Task: estimate the RPBE result for an Ir atom occupying a Si lattice site in nickel silicide (NiSi) (space group Pnma) (remark: not checked against measurements).
Answer: formation energy relative to the most stable Ir site in the extreme Ni-rich limit, where a native defect has zero formation energy 1.28 eV, formation energy relative to the most stable Ir site in the extreme Si-rich limit, where a native defect has zero formation energy 5.02 eV and relative formation energy of Ir (most stable site = 0) at chemical potentials midway between the two limits 3.15 eV